DFT results

Crystal & Symmetry & Case & Method & Remark & Result \\
\hline
Ag$_4$Zn & Immm, no. 71 & - & DFT (r2SCAN) & doubtful: the k-mesh, or the interpolation on it, may be too coarse & lattice constant a 2.883 Å; lattice constant b 3.991 Å; lattice constant c 14.47 Å \\
SnYMg$_{14}$ & Amm2, no. 38 & substitutional Cd on the Mg site ($\mathrm{Cd_{Mg}}$) (site 4 of 7), 1 out of 42 & DFT (r2SCAN) & - & lattice constant a 10.37 Å; lattice constant b 6.307 Å; lattice constant c 11.34 Å; mean distance from the doped site to its 12 nearest neighbours 3.181 Å; change in volume per atom -0.397 % \\
Ni$_3$Ti$_2$Si$_4$ & P2$_1$/c, no. 14 & substitutional Zr on the Ti site ($\mathrm{Zr_{Ti}}$), 1 out of 8 & DFT (r2SCAN) & - & lattice constant a 7.158 Å; lattice constant b 6.683 Å; lattice constant c 5.049 Å; mean distance from the doped site to its 18 nearest neighbours 2.931 Å; change in volume per atom 1.172 % \\
Mg3Cd3Se4Te2 & P1 & - & DFT (r2SCAN) & - & lattice constant a 4.385 Å; lattice constant b 7.127 Å; lattice constant c 11.62 Å \\
Au$_3$Y$_2$Ca$_2$ & R-3m, no. 166 & - & DFT (r2SCAN) & - & lattice constant a 5.062 Å; lattice constant c 24.81 Å \\
X1-gadolinium oxyorthosilicate & - & substitutional Ga on the Si site ($\mathrm{Ga_{Si}}$), 1 out of 4 & DFT-PBEsol & - & lattice constant a 9.202 Å; lattice constant b 6.978 Å; lattice constant c 6.747 Å; mean distance from the doped site to its 4 nearest neighbours 1.835 Å; change in volume per atom 1.879 % \\
BaNi2Al9 & P6/mmm & Ag substituting for Ni, 1 in 4 & DFT (r2SCAN) & - & lattice constant a 8.013 Å; lattice constant c 3.991 Å; mean distance from the doped site to its 9 nearest neighbours 2.606 Å; change in volume per atom 3.644 % \\
AlIn$_7$As$_5$Sb$_3$ & Pm, no. 6 & substitutional Te on the As site ($\mathrm{Te_{As}}$) (site 1 of 5), 1 out of 10 & DFT (r2SCAN) & - & lattice constant a 7.677 Å; lattice constant b 4.460 Å; mean distance from the doped site to its 4 nearest neighbours 2.906 Å; change in volume per atom 2.428 % \\